DFT-r2SCAN run on GaAl3As4 in P-43m finished: phonon thermal conductivity κ_ph in the direction where it is highest, from the Boltzmann equation with r2SCAN at room temperature = 48.48 W/m-K
DFT-r2SCAN run on ScNb2O6 in P21/c, temperature: 300, grain: 50 finished: phonon thermal conductivity κ_ph in the direction where it is highest, from the Boltzmann equation with r2SCAN at room temperature = 4.12 W/m-K, isotopically pure average lattice thermal conductivity at room temperature (r2SCAN, BTE) = 3.49 W/m-K, r2SCAN BTE 4ph share of heat-carrying phonon scattering at room temperature = 11.5 %, thermal-conductivity-weighted median phonon mean free path at room temperature from r2SCAN BTE calculations = 21.3 nm, κ_lat along the a axis at room temperature from the phonon Boltzmann equation in r2SCAN = 3.14 W/m-K, b-axis κ_l at room temperature obtained by solving the BTE with the r²SCAN functional = 3.29 W/m-K
DFT-r2SCAN run on LuInO₃ in P6₃cm finished: phonon thermal conductivity κ_ph in the direction where it is highest, from the Boltzmann equation with r2SCAN at room temperature = 10.70 W/m-K, r2SCAN isotope effect P = (κ_pure − κ_nat)/κ_nat on the lattice thermal conductivity at room temperature = 0.22 %
DFT-r2SCAN run on SrGa₂S₄ in Cccm finished: phonon thermal conductivity κ_ph in the direction where it is highest, from the Boltzmann equation with r2SCAN at room temperature = 6.51 W/m-K
DFT-r2SCAN run on ZnBeTe₂ in P4̄m2 finished: phonon thermal conductivity κ_ph in the direction where it is highest, from the Boltzmann equation with r2SCAN at room temperature = 21.32 W/m-K
DFT-r2SCAN run on monoclinic WO₃ in P2₁/c finished: phonon thermal conductivity κ_ph in the direction where it is highest, from the Boltzmann equation with r2SCAN at room temperature = 10.01 W/m-K
r2SCAN+rVV10 run on Rb3AuSn4 in Pmmn finished: phonon thermal conductivity κ_ph in the direction where it is highest, from the Boltzmann equation with r2SCAN at room temperature = 0.87 W/m-K
DFT-r2SCAN run on AgMg2InSe4 in Pmn21, temperature: 300 finished: phonon thermal conductivity κ_ph in the direction where it is highest, from the Boltzmann equation with r2SCAN at room temperature = 2.15 W/m-K, isotopically pure average lattice thermal conductivity at room temperature (r2SCAN, BTE) = 1.97 W/m-K, r2SCAN BTE 4ph share of heat-carrying phonon scattering at room temperature = 23.7 %, thermal-conductivity-weighted median phonon mean free path at room temperature from r2SCAN BTE calculations = 82.6 nm, κ_lat along the a axis at room temperature from the phonon Boltzmann equation in r2SCAN = 2.00 W/m-K, b-axis κ_l at room temperature obtained by solving the BTE with the r²SCAN functional = 1.69 W/m-K
r2SCAN+rVV10 run on Zn₂Sn₂SbP₃ in C2 finished: phonon thermal conductivity κ_ph in the direction where it is highest, from the Boltzmann equation with r2SCAN at room temperature = 19.96 W/m-K, increase in lattice thermal conductivity on isotopic purification at room temperature (dispersion-corrected r2SCAN) = 7.9 %
r2SCAN+rVV10 run on LiGaTeS in Pna2₁, temperature: 300 finished: phonon thermal conductivity κ_ph in the direction where it is highest, from the Boltzmann equation with r2SCAN at room temperature = 5.66 W/m-K, isotopically pure average lattice thermal conductivity at room temperature (r2SCAN, BTE) = 5.18 W/m-K, r2SCAN BTE 4ph share of heat-carrying phonon scattering at room temperature = 10.0 %, thermal-conductivity-weighted median phonon mean free path at room temperature from r2SCAN BTE calculations = 93.2 nm, κ_lat along the a axis at room temperature from the phonon Boltzmann equation in r2SCAN = 5.66 W/m-K, b-axis κ_l at room temperature obtained by solving the BTE with the r²SCAN functional = 4.35 W/m-K
r2SCAN+rVV10 run on CuIn2AsTe2 in I-4m2 finished: phonon thermal conductivity κ_ph in the direction where it is highest, from the Boltzmann equation with r2SCAN at room temperature = 9.74 W/m-K, increase in lattice thermal conductivity on isotopic purification at room temperature (dispersion-corrected r2SCAN) = 0.96 %
DFT-r2SCAN run on CaFe2O4-type SrY₂O₄ finished: phonon thermal conductivity κ_ph in the direction where it is highest, from the Boltzmann equation with r2SCAN at room temperature = 7.19 W/m-K
r2SCAN+rVV10 run on Zn₅Te₄S in I4̄, temperature: 300 finished: phonon thermal conductivity κ_ph in the direction where it is highest, from the Boltzmann equation with r2SCAN at room temperature = 10.39 W/m-K, isotopically pure average lattice thermal conductivity at room temperature (r2SCAN, BTE) = 10.48 W/m-K, r2SCAN BTE 4ph share of heat-carrying phonon scattering at room temperature = 14.6 %, thermal-conductivity-weighted median phonon mean free path at room temperature from r2SCAN BTE calculations = 201.0 nm, κ_lat along the a axis at room temperature from the phonon Boltzmann equation in r2SCAN = 10.39 W/m-K, b-axis κ_l at room temperature obtained by solving the BTE with the r²SCAN functional = 10.39 W/m-K
DFT-r2SCAN run on LiAgAl₂Se₄ in I4̄ finished: phonon thermal conductivity κ_ph in the direction where it is highest, from the Boltzmann equation with r2SCAN at room temperature = 2.48 W/m-K
r2SCAN+rVV10 run on chalcopyrite CuInTe₂ finished: phonon thermal conductivity κ_ph in the direction where it is highest, from the Boltzmann equation with r2SCAN at room temperature = 8.20 W/m-K
DFT-r2SCAN run on In2SnO5 in I41/amd finished: phonon thermal conductivity κ_ph in the direction where it is highest, from the Boltzmann equation with r2SCAN at room temperature = 3.09 W/m-K
DFT-r2SCAN run on Cu₃NbTe₂Se₂ in Cmm2 finished: phonon thermal conductivity κ_ph in the direction where it is highest, from the Boltzmann equation with r2SCAN at room temperature = 4.98 W/m-K
DFT-r2SCAN run on ZrSnO₃ in R3m, temperature: 300 finished: phonon thermal conductivity κ_ph in the direction where it is highest, from the Boltzmann equation with r2SCAN at room temperature = 6.70 W/m-K, isotopically pure average lattice thermal conductivity at room temperature (r2SCAN, BTE) = 6.31 W/m-K, r2SCAN BTE 4ph share of heat-carrying phonon scattering at room temperature = 5.0 %, thermal-conductivity-weighted median phonon mean free path at room temperature from r2SCAN BTE calculations = 60.9 nm, κ_lat along the a axis at room temperature from the phonon Boltzmann equation in r2SCAN = 6.70 W/m-K, b-axis κ_l at room temperature obtained by solving the BTE with the r²SCAN functional = 6.70 W/m-K
DFT-r2SCAN run on Ga₃AlSb₄ in P4̄3m finished: phonon thermal conductivity κ_ph in the direction where it is highest, from the Boltzmann equation with r2SCAN at room temperature = 40.69 W/m-K
DFT-r2SCAN run on DyTiO₃Cl in C2/m finished: phonon thermal conductivity κ_ph in the direction where it is highest, from the Boltzmann equation with r2SCAN at room temperature = 5.65 W/m-K
DFT-r2SCAN run on Mg₃CdO₄ in Cm finished: phonon thermal conductivity κ_ph in the direction where it is highest, from the Boltzmann equation with r2SCAN at room temperature = 28.37 W/m-K
DFT-r2SCAN run on MgZn7O8 in Cm finished: phonon thermal conductivity κ_ph in the direction where it is highest, from the Boltzmann equation with r2SCAN at room temperature = 28.34 W/m-K, r2SCAN isotope effect P = (κ_pure − κ_nat)/κ_nat on the lattice thermal conductivity at room temperature = 7.3 %
DFT-r2SCAN run on Zn₂TeS in Cm finished: phonon thermal conductivity κ_ph in the direction where it is highest, from the Boltzmann equation with r2SCAN at room temperature = 12.22 W/m-K
r2SCAN+rVV10 run on CuCdGaS₃ in Cm finished: phonon thermal conductivity κ_ph in the direction where it is highest, from the Boltzmann equation with r2SCAN at room temperature = 7.38 W/m-K